r2SCAN molecular dynamics predicts that one impact of a neutral 5 eV H atom on bare monoclinic HfO2(-111) (incident along the normal, aimed at a point 0.1 Å from the highest Hf atom, on a line that passes 1.69 Å from O at the top and 0.10 Å from Hf 0.9 Å below the top, slab at 0 K, at the moment of the greatest force on the projectile) (remark: one trajectory, not a mean) has a force on the incident particle of 20.5 eV/Å, a separation between the projectile and its nearest Hf neighbour of 1.25 Å, a depth of the impinging particle referenced to the topmost atom of the host (positive downwards) of -0.34 Å and a projectile KE of 0.06 eV.